Simulation summary

parallel bilayer of CdI2-type ZnCl2 on GaS in AbbA CaB stacking, stacking sequence read from the bottom up, capital letters denote anions, lattice-matched by strain / rev-vdW-DF2 (remark: not checked against measurements) / vacuum-aligned VBM (upper-side vacuum): -6.353 eV / conduction-band minimum (CBM) measured from the upper-surface vacuum level: -3.876 eV
single CuInP₂S₆-type layer of AgGaP₂S₆, optimized after seeding polar displacements / HSE06 on r2SCAN+rVV10 geometries (remark: not checked against measurements; it has no polar well) / VBM at K relative to the vacuum level above: -6.504 eV / energy of the conduction band bottom at the zone centre with the top-side vacuum level set to zero: -4.098 eV
bilayer of BiTeBr (Te-Bi-Br from the bottom) in AbC AcB stacking, stacking order: bottom → top, anions: uppercase / optB86b-vdW (remark: not checked against measurements) / vacuum-aligned VBM (upper-side vacuum): -6.628 eV / conduction-band minimum (CBM) measured from the upper-surface vacuum level: -5.621 eV
5-layer stack of H-MoTe2 in AbA BcB CaC BcB AbA stacking, stacking order: bottom → top, anions: uppercase / HSE06 on r2SCAN+rVV10 geometries (remark: not checked against measurements) / valence-band maximum (VBM) at Γ vs. vacuum above the slab: -5.066 eV / layer 1 character of the valence-band maximum (bottom layer = 1): 3 % / layer 2 character of the valence-band maximum (bottom layer = 1): 24 % / layer 3 character of the valence-band maximum (bottom layer = 1): 47 % / layer 4 character of the valence-band maximum (bottom layer = 1): 24 % / layer 5 character of the valence-band maximum (bottom layer = 1): 3 %
monolayer of GaInS₃ adopting the α-In₂Se₃ structure, layer sequence S–In–S–Ga–S from top to bottom, reversed polarity (4-fold metal at top), cell clamped to the polar one (4-fold metal at bottom) / r2SCAN+rVV10 (remark: not checked against measurements) / valence band edge relative to the vacuum level above the top surface (at 0.36 of the distance from Γ to M): -5.973 eV / energy of the conduction band bottom at the zone centre with the top-side vacuum level set to zero: -3.933 eV
monolayer ZrSSe on monolayer GaSe, S-Zr-Se from the bottom, in AbbA CaB stacking, stacking sequence read from the bottom up, capital letters denote anions, lattice-matched by strain / rev-vdW-DF2 with spin-orbit coupling (remark: not checked against measurements) / valence band maximum with respect to the top-side vacuum level, at 0.14 of the Γ→K distance: -5.951 eV / layer 1 character of the valence-band maximum (bottom layer = 1): 85 % / layer 2 character of the valence-band maximum (bottom layer = 1): 15 % / CBM at M vs. vacuum (top surface): -5.364 eV / contribution of layer 1 from the bottom to the conduction band minimum: 1 % / contribution of layer 2 from the bottom to the conduction band minimum: 99 %
1L-HfSe₂ on polar 1L-Al₂Se₃ (α-In₂Se₃ type), 1×1 HfSe₂ on the tetrahedral side of a 1×1 polar layer strained to match, P toward HfSe₂ / r2SCAN+rVV10 (remark: not checked against measurements; rough, as the gap is nearly or fully closed) / valence band edge relative to the vacuum level above the top surface (at 0.24 of the distance from Γ to M): -5.006 eV / layer 1 character of the valence-band maximum (bottom layer = 1): 100 % / layer 2 character of the valence-band maximum (bottom layer = 1): 0.00 % / CBM at M vs. vacuum (top surface): -4.982 eV / contribution of layer 1 from the bottom to the conduction band minimum: 1 % / contribution of layer 2 from the bottom to the conduction band minimum: 99 %
bilayer of GaSe-type In2SeTe (Se-In-In-Te from the bottom) in AbbA CbbC stacking, stacking order: bottom → top, anions: uppercase / rev-vdW-DF2 (remark: not checked against measurements) / vacuum-aligned VBM (upper-side vacuum): -5.249 eV / conduction-band minimum (CBM) measured from the upper-surface vacuum level: -4.567 eV